At the DD-RSH-CAM level, Nb on Mo's site in In6MoO12 in R-3 shows a (+/-) CTL above the VBM of 1.87 eV and a (+/-) CTL below the CBM of 2.64 eV.
According to DFT-HSE06, cadmium on the platinum site (Cd_Pt) in PtCdGeO5 in C2/c, no. 15 (remark: further charges may be stable) has a (-/2-) CTL above the VBM of 0.72 eV and a (-/2-) CTL below the CBM of 1.65 eV.
At the DFT-HSE06 level, a rhodium monovacancy (V_Rh) in IrRhHf2As2 in Pm, no. 6 (on the 1a site, fractional coordinates 0.19, 0, 0.56) shows a (+/0) CTL above the VBM of 0.56 eV and a (+/0) CTL below the CBM of 0.00 eV.
According to PBE0, a vacancy of O next to a vacancy of Si in HfSiO4 in I41/amd (remark: the host may rearrange around v_O–v_Si(+1); v_O–v_Si can rearrange into a lower defect) has a (+/2-) CTL above the VBM of 2.93 eV.
At the r²SCAN with HSE06 band edges level, a chlorine-for-oxygen substitution (Cl_O) in yavapaiite-type BaHfP2O8 (4i Wyckoff site with reduced coordinates (0.31, 0, 0.9)) shows a (+/-) CTL above the VBM of 4.30 eV and a (+/-) CTL below the CBM of 2.52 eV.
According to DFT-HSE06, O vacancy in Li4WO5 in P-1 (site 2i at 0.28 0.01 0.25) (remark: further charges may be stable) has a (2+/+) CTL above the VBM of 3.82 eV, a (2+/+) CTL below the CBM of 1.24 eV, a (+/0) CTL above the VBM of 4.32 eV and a (+/0) CTL below the CBM of 0.74 eV.
According to DD-RSH-CAM, a lithium-for-calcium substitution (Li_Ca) in Sr6CaHfB6O18 in R-3, no. 148 has a (2+/+) CTL above the VBM of 0.86 eV, a (2+/+) CTL below the CBM of 7.70 eV, a (+/-) CTL above the VBM of 2.57 eV and a (+/-) CTL below the CBM of 6.00 eV.
At the DFT-HSE06 level, the oxygen self-interstitial (O_i) in Cd3SiO5 in P4/nmm, no. 129 shows a (+/0) CTL above the VBM of 1.24 eV and a (+/0) CTL below the CBM of 1.27 eV.